hydroxylated m-HfO₂(001) slab with 7.6 bridge-bonded OH per nm² of surface, C atom (bonded to 3 H and C) of intact adsorbed EtSH, coverage 0.95 per nm² | PBEsol ΔSCF on r2SCAN+rVV10 geometries (remark: not checked against measurements) | shift in carbon 1s binding energy from that of C bonded to 3 H and C in ethyl mercaptan vapor -0.56 eV
hydroxylated wurtzite ZnO(10-10), with 3.0 terminal OH, 3.0 bridging OH and 3.0 H2O per nm², C atom (in C8H25HfN4; bonded to 3 H and N; one of 8 alike) of reacted Hf(NMe2)4 (turned into C8H25HfN4 (with H from the slab, on O)), coverage 0.75 per nm² | PBEsol ΔSCF on r2SCAN+rVV10 geometries (remark: not checked against measurements; other products may be lower) | C 1s core-level shift (CLS) vs. C bonded to 3 H and N in gas-phase TDMAH, averaged over 8 such atoms -0.66 eV
low quartz SiO₂(10-10) with 7.6 vicinal hydroxyls per nm², C atom (bonded to 3 H and Al; C-Al 1.97 Å) of intact adsorbed AlMe3, coverage 0.76 per nm² | r2SCAN ΔSCF on r2SCAN+rVV10 geometries (remark: not checked against measurements) | C 1s photoelectron binding-energy shift ΔEb, taking C bonded to 3 H and Al in gaseous (CH3)3Al as zero -1.14 eV | C 1s core-electron binding-energy shift excluding final-state relaxation, relative to C coordinated by 3 H and Al in gas-phase AlMe₃ -0.47 eV | final-state effect on the carbon 1s binding-energy shift relative to carbon bonded to 3 H and Al in gas-phase TMA -0.67 eV
fluorinated anatase TiO₂(101), with 5.2 terminal F and 5.2 bridging F per nm², C atom (bonded to 2 O and C) of intact adsorbed acetic acid, coverage 0.86 per nm² | r2SCAN ΔSCF on r2SCAN+rVV10 geometries (remark: not checked against measurements; less sure, as electrons probably drifted into a level that the hole pulls down) | C 1s binding energy shift relative to C bonded to 2 O and C in gas-phase AcOH 0.70 eV | relaxation contribution to the C 1s chemical shift, referenced to carbon bonded to 2 O and one C in the free AcOH molecule -1.81 eV